Simulation summary

[r²SCAN] 2H-CuScO2 (P63/mmc): electric field gradient (EFG) V_zz at copper nuclei = -8.52 ×10²¹ V/m², asymmetry parameter of the electric field gradient at Cu = 0.00, magnitude of C_Q(Cu) = 45.3 MHz, highest Cu NQR frequency = 22.6 MHz, electric field gradient (EFG) V_zz at scandium nuclei = 3.81 ×10²¹ V/m², asymmetry parameter of the electric field gradient at Sc = 0.00